Crystal & Symmetry & Case & Method & Result \\
\hline
GeMgSc & Pnma & wavelength: 633, thickness: 10 & GGA-PBE & smallest eigenvalue of the plasma frequency tensor 2.39 eV; reflectance at 633 nm 50 %; plasmonic figure of merit −ε′/ε″ at 633 nm 0.00; lightness index L* 77; color coordinate a* -1; b* -2 \\
cubic perovskite BaNbO$_3$ & Pm$\bar{3}$m & wavelength: 633, thickness: 10 & GGA-PBEsol & smallest eigenvalue of the plasma frequency tensor 4.78 eV; photon-energy span of the optically clear window above the lowest-lying plasmon mode 0.42 eV; reflectance at 633 nm 60 %; plasmonic figure of merit −ε′/ε″ at 633 nm 1.77; lightness index L* 37; color coordinate a* 57 \\
Sr8Cu3In4N5 & Immm & - & r²SCAN+rVV10 & smallest eigenvalue of the plasma frequency tensor 0.51 eV; solar absorptivity of a planar surface 57 %; plasmonic figure of merit −ε′/ε″ at 1064 nm 0.00; reflectance at 1064 nm 32 %; visible light transmission (VLT) at 10 nm film thickness 32 %; difference in reflectivity between polarization directions at a wavelength of 1064 nm 15 points \\
AsPdS & P2$_1$3 & wavelength: 633, thickness: 10 & GGA-PBEsol & smallest eigenvalue of the plasma frequency tensor 3.14 eV; reflectance at 633 nm 47 %; plasmonic figure of merit −ε′/ε″ at 633 nm 0.00; lightness index L* 70; color coordinate a* 5; b* -6 \\
trititanium pentoxide & C2/m & - & r²SCAN+rVV10 & smallest eigenvalue of the plasma frequency tensor 2.31 eV; solar absorptivity of a planar surface 54 %; plasmonic figure of merit −ε′/ε″ at 633 nm 0.85; reflectance at 633 nm 45 %; difference in reflectivity between polarization directions at a wavelength of 633 nm 59 points; visible light transmission (VLT) at 10 nm film thickness 84 % \\
B$_2$Co$_2$Th & I4/mmm & wavelength: 633, thickness: 10 & r²SCAN & smallest eigenvalue of the plasma frequency tensor 3.32 eV; ω$_p$,mid/ω$_p$,max (principal values) 0.57; reflectance at 633 nm 53 %; plasmonic figure of merit −ε′/ε″ at 633 nm 0.00; lightness index L* 76; color coordinate a* 1 \\
ZrCuSiP & P4/nmm & wavelength: 633, thickness: 10 & r²SCAN & smallest eigenvalue of the plasma frequency tensor 2.20 eV; reflectance at 633 nm 49 %; plasmonic figure of merit −ε′/ε″ at 633 nm 0.00; lightness index L* 75; color coordinate a* -1; b* 3 \\
BMg$_2$Pt$_2$ & P4/mbm & wavelength: 633, thickness: 10 & GGA-PBEsol & smallest eigenvalue of the plasma frequency tensor 4.49 eV; ω$_p$,mid/ω$_p$,max (principal values) 0.64; reflectance at 633 nm 47 %; plasmonic figure of merit −ε′/ε″ at 633 nm 0.00; lightness index L* 73; color coordinate a* 2 \\
ZrSiTe & P4/nmm & wavelength: 633, thickness: 10 & GGA-PBEsol & smallest eigenvalue of the plasma frequency tensor 1.23 eV; ω$_p$,mid/ω$_p$,max (principal values) 1; reflectance at 633 nm 45 %; plasmonic figure of merit −ε′/ε″ at 633 nm 0.00; lightness index L* 74; color coordinate a* -1 \\
BaSe$_2$Zr & P4/mmm & - & r²SCAN & smallest eigenvalue of the plasma frequency tensor 1.00 eV; solar absorptivity of a planar surface 68 %; plasmonic figure of merit −ε′/ε″ at 633 nm 0.00; reflectance at 633 nm 30 %; visible light transmission (VLT) at 10 nm film thickness 72 %; difference in reflectivity between polarization directions at a wavelength of 633 nm 15 points \\
zinc acetylide & P$\bar{6}$m2 & wavelength: 633, thickness: 10 & r²SCAN & smallest eigenvalue of the plasma frequency tensor 0.06 eV; reflectance at 633 nm 36 %; plasmonic figure of merit −ε′/ε″ at 633 nm 0.00; lightness index L* 60; color coordinate a* 12; b* -17 \\
HfNaS$_2$ & R$\bar{3}$m & - & r²SCAN & smallest eigenvalue of the plasma frequency tensor 1.40 eV; solar absorptivity of a planar surface 57 %; plasmonic figure of merit −ε′/ε″ at 633 nm 0.00; reflectance at 633 nm 23 %; visible light transmission (VLT) at 10 nm film thickness 94 %; difference in reflectivity between polarization directions at a wavelength of 633 nm 7 points \\
LiTe & Cmcm & - & r²SCAN+rVV10 & smallest eigenvalue of the plasma frequency tensor 0.28 eV; solar absorptivity of a planar surface 54 %; plasmonic figure of merit −ε′/ε″ at 633 nm 3.30; reflectance at 633 nm 39 % \\
CuIn$_2$Se$_4$ & I$\bar{4}$ & - & r²SCAN+rVV10 & smallest eigenvalue of the plasma frequency tensor 2.54 eV; solar absorptivity of a planar surface 71 %; plasmonic figure of merit −ε′/ε″ at 633 nm 0.00; reflectance at 633 nm 16 %; visible light transmission (VLT) at 200 nm film thickness 33 %; difference in reflectivity between polarization directions at a wavelength of 633 nm 1 points \\
CaIr$_2$Si$_2$ & I4/mmm & wavelength: 532, thickness: 10 & GGA-PBEsol & smallest eigenvalue of the plasma frequency tensor 4.15 eV; reflectance at 532 nm 48 %; plasmonic figure of merit −ε′/ε″ at 532 nm 0.06; lightness index L* 74; color coordinate a* -4; b* 12 \\
Ca$_2$Pt$_2$Si & C2/c & wavelength: 633, thickness: 10 & GGA-PBEsol & smallest eigenvalue of the plasma frequency tensor 2.17 eV; ω$_p$,mid/ω$_p$,max (principal values) 0.40; reflectance at 633 nm 53 %; plasmonic figure of merit −ε′/ε″ at 633 nm 0.00; lightness index L* 77; color coordinate a* 0.00 \\
ordered AgTe$_{1.25}$Se$_{0.75}$ & P$\bar{3}$m1 & - & r²SCAN+rVV10 & smallest eigenvalue of the plasma frequency tensor 5.11 eV; mean interband contribution to Im ε between 800 and 2500 nm 53.5 \\
cubic antiperovskite CInNi$_3$ & - & wavelength: 633, thickness: 10 & GGA-PBEsol & smallest eigenvalue of the plasma frequency tensor 3.91 eV; ω$_p$,mid/ω$_p$,max (principal values) 1; reflectance at 633 nm 43 %; plasmonic figure of merit −ε′/ε″ at 633 nm 0.00; lightness index L* 69; color coordinate a* 5 \\
CSbTi$_3$ & Cmcm & wavelength: 633, thickness: 10 & GGA-PBEsol & smallest eigenvalue of the plasma frequency tensor 2.28 eV; reflectance at 633 nm 47 %; plasmonic figure of merit −ε′/ε″ at 633 nm 0.00; lightness index L* 73; color coordinate a* 1; b* 3 \\
Li2Sr3Hf8N12 & R-3m & wavelength: 633, thickness: 10 & r²SCAN & smallest eigenvalue of the plasma frequency tensor 0.74 eV; ω$_p$,mid/ω$_p$,max (principal values) 1; photon-energy span of the optically clear window above the lowest-lying plasmon mode 0.02 eV; reflectance at 633 nm 22 %; plasmonic figure of merit −ε′/ε″ at 633 nm 0.12; lightness index L* 39 \\
Hf2NCl2 & R-3m & wavelength: 633, thickness: 10 & r²SCAN & smallest eigenvalue of the plasma frequency tensor 0.61 eV; reflectance at 633 nm 54 %; plasmonic figure of merit −ε′/ε″ at 633 nm 0.09; lightness index L* 74; color coordinate a* 2; b* 10 \\
Au$_2$LuY & Fm$\bar{3}$m & wavelength: 633, thickness: 10 & GGA-PBEsol & smallest eigenvalue of the plasma frequency tensor 5.33 eV; ω$_p$,mid/ω$_p$,max (principal values) 1; reflectance at 633 nm 55 %; plasmonic figure of merit −ε′/ε″ at 633 nm 0.73; lightness index L* 70; color coordinate a* 9 \\
GaLi$_2$Zn & F$\bar{4}$3m & - & r²SCAN & smallest eigenvalue of the plasma frequency tensor 7.39 eV; solar absorptivity of a planar surface 27 %; plasmonic figure of merit −ε′/ε″ at 800 nm 5.59; reflectance at 800 nm 92 %; visible light transmission (VLT) at 10 nm film thickness 83 %; difference in reflectivity between polarization directions at a wavelength of 800 nm 0 points \\
Al$_2$B$_4$MoTc$_3$ & Amm2 & wavelength: 633, thickness: 10 & r²SCAN & smallest eigenvalue of the plasma frequency tensor 2.50 eV; reflectance at 633 nm 52 %; plasmonic figure of merit −ε′/ε″ at 633 nm 0.00; lightness index L* 79; color coordinate a* -2; b* -2 \\